First-principles data

Crystal	Space group	Functional	Remark	Result	experiment
ordered GaSb0.125As0.875	Pmn2_1	r2SCAN	-	volume per atom 23.5 Å3/atom	-
ordered In0.5GaAl0.5O3	Pna2_1	G0W0@r²SCAN	-	quasi-particle gap from single-shot GW 4.94 eV	-
MnMoN2	Pbcm	r2SCAN	-	bulk modulus B 252 GPa	-
CoIr2Ni2OsPt4	P4mm	r2SCAN	the magnetic order is undecided	highest magnetic moment on any atom 2.22 μ_B; spontaneous magnetization 0.00 T; spin polarization ratio at the Fermi energy (absolute value) 0.00 %; lowest energy among non-FM spin configurations, referenced to FM -2 meV per magnetic atom	-
Ca4ReN4	P-1	HSE06	-	calculated minimum direct energy gap 0.81 eV	-
GaO3Tl	C2/m	r2SCAN	no self-trapped carrier was found	stabilization energy due to electron self-trapping 0.00 eV	-
luzonite Ga3AlAs4	P-43m	an optimally tuned hybrid with spin-orbit coupling	-	calculated band gap 1.63 eV	Ga0.75Al0.25As (alloy, F-43m): band gap = 1.81 eV (film, 300 K, direct, reflectivity)
Ir2MnTa	P4/mmm	r2SCAN	-	bulk modulus B 201 GPa	-